Computed values

- 4H-carborundum [P6_3mc], phosphorus on the carbon site next to titanium on the silicon site, 4H polytype, charge 0, spin 1/2, on the quasi-cubic site of C and the quasi-cubic site of Si, about Cs symmetry, nucleus: Si with 4 C at 1.83 to 1.90 Å, 3.23 Å from the atom with the most spin, mean of 2 alike: hybrid DFT (HSE06) (remark: not fully relaxed; the isotropic part lacks core polarization) ²⁹Si A-tensor principal component of least magnitude -13.2 MHz, intermediate-magnitude principal value of the ²⁹Si hyperfine tensor -13.9 MHz, silicon-29 hyperfine interaction along the principal axis of strongest coupling -16.7 MHz
- Si (elemental silicon), substitutional bismuth atom next to a substitutional carbon atom, charge 0, spin 1/2, about C3v symmetry, nucleus: Si with 3 Si at 2.33 to 2.34 Å and 1 Bi at 2.65 Å, 4.42 Å from the atom with the most spin, mean of 3 alike: hybrid DFT (HSE06) (remark: the isotropic part lacks core polarization) ²⁹Si A-tensor principal component of least magnitude -14.3 MHz, intermediate-magnitude principal value of the ²⁹Si hyperfine tensor -14.9 MHz, silicon-29 hyperfine interaction along the principal axis of strongest coupling -40.0 MHz
- β-Si3N4 [P63/m], Hf on Si's site next to a vacancy of N, charge 0, spin 1/2, on the N site with 3 Si at a mean 1.73 Å, about Cs symmetry, nucleus: Si with 3 N at 1.75 Å, 2.76 Å from the atom with the most spin: hybrid DFT (HSE06) (remark: the isotropic part lacks core polarization) ²⁹Si A-tensor principal component of least magnitude -327 MHz, intermediate-magnitude principal value of the ²⁹Si hyperfine tensor -328 MHz, silicon-29 hyperfine interaction along the principal axis of strongest coupling -397 MHz
- Si2N2O [Cmc21], B on Si's site next to O on N's site, charge +1, spin 1/2, about C1 symmetry, nucleus: Si with 1 O at 1.60 Å and 3 N at 1.69 to 1.82 Å, 1.82 Å from the atom with the most spin: hybrid DFT (HSE06) (remark: the isotropic part lacks core polarization) ²⁹Si A-tensor principal component of least magnitude 24.0 MHz, intermediate-magnitude principal value of the ²⁹Si hyperfine tensor 24.5 MHz, silicon-29 hyperfine interaction along the principal axis of strongest coupling 25.2 MHz
- zinc-blende Si0.5Ge0.5, zinc interstitial, an ordered alloy, charge +1, spin 1/2, about Td symmetry, nucleus: Si with 4 Ge at 2.40 Å, 7.22 Å from the atom with the most spin, mean of 4 alike: hybrid DFT (HSE06) (remark: the isotropic part lacks core polarization) ²⁹Si A-tensor principal component of least magnitude -4.84 MHz, intermediate-magnitude principal value of the ²⁹Si hyperfine tensor -4.85 MHz, silicon-29 hyperfine interaction along the principal axis of strongest coupling -4.85 MHz
- α-quartz silicon dioxide, boron on the silicon site next to hafnium on the silicon site, charge 0, spin 1/2, about C1 symmetry, nucleus: Si with 4 O at 1.60 to 1.62 Å, 3.35 Å from the atom with the most spin: hybrid DFT (HSE06) (remark: the isotropic part lacks core polarization) ²⁹Si A-tensor principal component of least magnitude -0.03 MHz, intermediate-magnitude principal value of the ²⁹Si hyperfine tensor 0.83 MHz, silicon-29 hyperfine interaction along the principal axis of strongest coupling 0.96 MHz
- zircon (ZrSiO4), lanthanum on the zirconium site next to lanthanum on the zirconium site, charge -1, spin 1/2, about Cs symmetry, nucleus: Si with 4 O at 1.60 to 1.62 Å, 1.62 Å from the atom with the most spin: hybrid DFT (HSE06) (remark: the isotropic part lacks core polarization) ²⁹Si A-tensor principal component of least magnitude 23.4 MHz, intermediate-magnitude principal value of the ²⁹Si hyperfine tensor 24.7 MHz, silicon-29 hyperfine interaction along the principal axis of strongest coupling 25.3 MHz